Calculated properties

1. BaLaNi2As2 (P-3m1), point defect Pb_As, 1-in-8 replacement: r2SCAN lattice constant a 4.182 Å, lattice constant c 9.060 Å, mean distance from the doped site to its 3 nearest neighbours 2.638 Å, change in volume per atom 2.868 %
2. Sc2In3N5 (R3m), (11-20) surface, 7.0 Å film: HISS (remark: doubtful: it includes the strain energy of another functional's geometry) surface energy 1.66 J/m2
3. VWRhPt (Pmmm), point defect Ni_Pt, 1-in-8 replacement: r2SCAN lattice constant a 3.790 Å, lattice constant b 3.828 Å, lattice constant c 3.905 Å, mean distance from the doped site to its 12 nearest neighbours 2.681 Å, change in volume per atom -0.890 %
4. Sn2GeS2Se4 (P3m1), point defect Bi_Sn (next to 3 S and 3 Se), 1-in-8 replacement: r²SCAN+D3(BJ)-ATM substitution energy 1.32 eV
5. GaAs (gallium monoarsenide): rVV10 theoretical gap between filled and empty levels 0.000 eV
6. Ta2Nb4CN5 (P-6m2), neutral point defect N_i, 48-site supercell, all Δμ = 0 relative to the elemental phases: vdW-DF3-opt2 (remark: doubtful: it includes the strain energy of another functional's geometry) formation energy 2.44 eV
7. SrRhAs(11-20) surface (P63/mmc), 6.2 Å thick layer: TM work function 3.15 eV
8. lithium niobite (LiNbO2): PBEsol+DMFT largest lasting moment of a d shell in the paramagnet 0.058 μB, largest instantaneous moment of a d shell 1.512 μB